At the r²SCAN+rVV10 level, Hg8Cd3MoTe12 (P1) shows a bulk modulus of 38 GPa.